formula, case, method, remark, quadrupolar coupling C_Q(²H) [MHz], EFG asymmetry parameter η
low-density amorphous InGaZnO4 (5.53 g/cm³), "H atom (of a hydroxyl; nearest O at 0.965 and 2.54 Å; its O has In at 2.19 Å (which has 6 O), In at 2.20 Å (6 O)) at interstitial H (charge +1; as a hydroxyl; nearest metals In at 2.7 Å, In at 2.7 Å, Ga at 2.9 Å, In at 3.6 Å and Ga at 4.0 Å)", HSE06 on r2SCAN geometries, "such values missed their lab check, which had only other elements; a learned potential made the glass", 0.309, 0.04
am-Ga2O3, "H atom (of a hydroxyl; nearest O at 0.969 and 2.38 Å; its O has Ga at 1.85 Å (which has 4 O), Ga at 1.94 Å (5 O)) at interstitial H (charge -1; as a hydroxyl; nearest metals Ga at 2.4 Å, Ga at 2.4 Å, Ga at 2.8 Å, Ga at 3.0 Å and Ga at 3.3 Å)", HSE06 on r2SCAN geometries, "such values missed their lab check, which had only other elements; a learned potential made the glass; metals trap two of the electrons, and in HSE06 such forms are almost never as stable as charge +1; includes a lasting rearrangement of the glass", 0.287, 0.08
non-crystalline In-Ga oxide of metal composition In:Ga = 1:1, "H atom (neighbours In at 1.91 Å (which has 5 O), In at 2.13 Å (5 O), In at 2.44 Å (5 O); nearest O at 2.61 and 2.68 Å) at an O vacancy holding one H (charge +1; as H on metal; the missing O was bonded to 4 In; nearest metals In at 2.2 Å, In at 2.3 Å, In at 2.4 Å, In at 2.5 Å and In at 3.7 Å)", LAK on r2SCAN geometries, "such values missed their lab check, which had only other elements; a learned potential made the glass", 0.046, 0.36
amorphous In-Ga-Zn oxide (In:Ga:Zn = 1:3:2), "H atom (neighbours Zn at 1.67 Å (which has 3 O), Ga at 2.01 Å (4 O), In at 2.12 Å (4 O); nearest O at 2.46 and 2.57 Å) at an O vacancy holding one H (charge +1; as H on metal; the missing O was bonded to 1 In, 1 Ga and 2 Zn; nearest metals Ga at 1.8 Å, Zn at 1.9 Å, In at 2.4 Å, Zn at 2.6 Å and Ga at 3.6 Å)", LAK on r2SCAN geometries, "such values missed their lab check, which had only other elements; a learned potential made the glass; the sign means little, as η is near 1", -0.043, 0.85
amorphous indium gallium zinc oxide with an atomic ratio of In:Ga:Zn = 3:1:2, "H atom (neighbours Zn at 1.78 Å (which has 4 O), In at 1.96 Å (5 O), In at 2.10 Å (5 O); nearest O at 2.61 and 2.68 Å) at an O vacancy holding one H (charge +1; as H on metal; the missing O was bonded to 2 In, 1 Ga and 1 Zn; nearest metals Zn at 1.8 Å, In at 2.0 Å, In at 2.1 Å, Ga at 2.8 Å and Ga at 3.5 Å)", LAK on r2SCAN geometries, "such values missed their lab check, which had only other elements; a learned potential made the glass; the sign means little, as η is near 1", -0.040, 0.99
non-crystalline In-Zn oxide of metal composition In:Zn = 1:5, "H atom (of a hydroxyl; nearest O at 0.996 and 1.63 Å; its O has Zn at 1.95 Å (which has 4 O), In at 2.23 Å (5 O)) at interstitial H (charge -1; as a hydroxyl; nearest metals Zn at 2.4 Å, Zn at 2.5 Å, In at 2.6 Å, Zn at 2.7 Å and In at 2.9 Å)", r²SCAN, "such values missed their lab check, which had only other elements; a learned potential made the glass; it may ionize in a larger cell; metals trap two of the electrons, and in HSE06 such forms are almost never as stable as charge +1", 0.199, 0.09
amorphous indium gallium zinc oxide with an atomic ratio of In:Ga:Zn = 1:1:2, "H atom (neighbours Ga at 1.70 Å (which has 3 O), Ga at 1.76 Å (3 O); nearest O at 2.60 and 2.73 Å) at an O vacancy holding one H (charge +1; as H on metal; the missing O was bonded to 2 Ga and 1 Zn; nearest metals Ga at 1.8 Å, Ga at 2.1 Å, Ga at 3.2 Å, Zn at 3.4 Å and Zn at 3.4 Å)", LAK on r2SCAN geometries, "such values missed their lab check, which had only other elements; a learned potential made the glass; includes a lasting rearrangement of the glass", 0.076, 0.25
amorphous indium gallium zinc oxide with an atomic ratio of In:Ga:Zn = 1:1:4, "H atom (neighbours Zn at 1.62 Å (which has 3 O), Zn at 1.71 Å (3 O); nearest O at 2.56 and 2.58 Å) at an O vacancy holding two H (charge 0; as two H on metals; the missing O was bonded to 1 In and 3 Zn; nearest metals Zn at 1.9 Å, Zn at 2.1 Å, Zn at 2.3 Å, In at 2.6 Å and Zn at 3.1 Å)", HSE06 on r2SCAN geometries, "such values missed their lab check, which had only other elements; a learned potential made the glass", 0.058, 0.64
non-crystalline In-Ga oxide of metal composition In:Ga = 3:1, "H atom (neighbours Ga at 1.66 Å (which has 4 O), In at 2.07 Å (5 O); nearest O at 2.39 and 2.69 Å; H at 2.10 Å) at an O vacancy holding two H (charge 0; as two H on metals; the missing O was bonded to 2 In and 2 Ga; nearest metals Ga at 2.1 Å, In at 2.1 Å, Ga at 2.2 Å, In at 2.5 Å and Ga at 3.3 Å)", LAK on r2SCAN geometries, "such values missed their lab check, which had only other elements; a learned potential made the glass", 0.051, 0.49
amorphous indium gallium zinc oxide with an atomic ratio of In:Ga:Zn = 4:2:3, "H atom (of a hydroxyl; nearest O at 0.978 and 2.14 Å; its O has Zn at 2.02 Å (which has 3 O), Zn at 2.06 Å (5 O), In at 2.29 Å (5 O)) at interstitial H (charge -1; as a hydroxyl; nearest metals Zn at 2.3 Å, Zn at 2.3 Å, Zn at 2.5 Å, In at 2.7 Å and In at 3.1 Å)", HSE06 on r2SCAN geometries, "such values missed their lab check, which had only other elements; a learned potential made the glass; it may ionize in a larger cell; metals trap two of the electrons, and in HSE06 such forms are almost never as stable as charge +1", 0.260, 0.01
non-crystalline Ga-Zn oxide of metal composition Ga:Zn = 1:2, "H atom (of a hydroxyl; nearest O at 0.993 and 1.63 Å; its O has Ga at 1.86 Å (which has 5 O), Zn at 2.17 Å (4 O), Zn at 2.28 Å (4 O)) at interstitial H (charge -1; as a hydroxyl; nearest metals Ga at 2.4 Å, Zn at 2.5 Å, Zn at 2.5 Å, Zn at 2.6 Å and Zn at 3.0 Å)", r²SCAN, "such values missed their lab check, which had only other elements; a learned potential made the glass; it may ionize in a larger cell; metals trap two of the electrons, and in HSE06 such forms are almost never as stable as charge +1", 0.209, 0.07
amorphous indium gallium zinc oxide with an atomic ratio of In:Ga:Zn = 1:3:6, "H atom (of a hydroxyl; nearest O at 0.980 and 1.76 Å; its O has Zn at 1.93 Å (which has 4 O), Zn at 1.98 Å (4 O)) at interstitial H (charge -1; as a hydroxyl; nearest metals Zn at 2.4 Å, Zn at 2.5 Å, Zn at 2.6 Å, Ga at 2.6 Å and Zn at 3.0 Å)", LAK on r2SCAN geometries, "such values missed their lab check, which had only other elements; a learned potential made the glass; metals trap two of the electrons, and in HSE06 such forms are almost never as stable as charge +1; includes a lasting rearrangement of the glass", 0.241, 0.07
non-crystalline In-Zn oxide of metal composition In:Zn = 2:1, "H atom (of a hydroxyl; nearest O at 0.982 and 1.80 Å; its O has Zn at 2.02 Å (which has 4 O), Zn at 2.13 Å (5 O), In at 2.24 Å (6 O)) at interstitial H (charge +1; as a hydroxyl; nearest metals Zn at 2.3 Å, In at 2.6 Å, In at 2.6 Å, Zn at 2.6 Å and In at 2.9 Å)", LAK on r2SCAN geometries, "such values missed their lab check, which had only other elements; a learned potential made the glass", 0.240, 0.05
amorphous indium gallium zinc oxide with an atomic ratio of In:Ga:Zn = 10:1:1, "H atom (of a hydroxyl; nearest O at 0.985 and 1.75 Å; its O has In at 2.16 Å (which has 6 O), In at 2.16 Å (6 O), Zn at 2.39 Å (5 O)) at interstitial H (charge +1; as a hydroxyl; nearest metals Zn at 2.2 Å, In at 2.5 Å, In at 2.6 Å, In at 2.7 Å and In at 2.9 Å)", r²SCAN, "such values missed their lab check, which had only other elements; a learned potential made the glass", 0.228, 0.01
non-crystalline Ga-Zn oxide of metal composition Ga:Zn = 1:1, "H atom (neighbours Zn at 1.66 Å (which has 3 O), Zn at 1.88 Å (4 O); nearest O at 2.56 and 2.57 Å) at interstitial H (charge -1; as H on metal; nearest metals Zn at 1.7 Å, Zn at 1.9 Å, Zn at 2.3 Å, Zn at 2.8 Å and Zn at 3.0 Å)", HSE06 on r2SCAN geometries, "such values missed their lab check, which had only other elements; a learned potential made the glass; usually not the lowest form at this charge; includes a lasting rearrangement of the glass", -0.036, 0.85
amorphous indium gallium zinc oxide with an atomic ratio of In:Ga:Zn = 1:2:1, "H atom (neighbours Ga at 1.66 Å (which has 3 O), In at 1.93 Å (4 O); nearest O at 2.51 and 2.70 Å) at an O vacancy holding one H (charge +1; as H on metal; the missing O was bonded to 1 In, 1 Ga and 1 Zn; nearest metals Ga at 1.8 Å, In at 2.1 Å, Zn at 2.5 Å, Ga at 2.8 Å and Zn at 3.4 Å)", HSE06 on r2SCAN geometries, "such values missed their lab check, which had only other elements; a learned potential made the glass", 0.060, 0.40
non-crystalline In-Zn oxide of metal composition In:Zn = 1:1, "H atom (of a hydroxyl; nearest O at 1.010 and 1.59 Å; its O has Zn at 1.99 Å (which has 4 O), In at 2.19 Å (4 O), In at 2.35 Å (6 O)) at an O vacancy holding two H (charge +2; as one H on metal and a hydroxyl; the missing O was bonded to 2 In and 1 Zn; nearest metals Zn at 1.9 Å, In at 2.0 Å, In at 2.3 Å, In at 3.2 Å and In at 3.4 Å)", HSE06 on r2SCAN geometries, "such values missed their lab check, which had only other elements; a learned potential made the glass", 0.166, 0.05